W (110), bare, HfCl4 adsorbed on a full inhibitor layer of HCOOH (bound by HCOOH → CHO2* + ½ H2; 7.4 per nm²), 1.48 nm² supercell by transition-state theory on optB88-vdW//r²SCAN+rVV10 (remark: not checked against measurements; with estimated vibrations) → Arrhenius activation energy of molecular desorption (250 °C) 1.52 eV, log10 of the rate constant of molecular desorption in s⁻¹ (150 °C) 0.2, log10 of the rate constant of molecular desorption in s⁻¹ (250 °C) 3.7, log10 of the rate constant of molecular desorption in s⁻¹ (350 °C) 6.0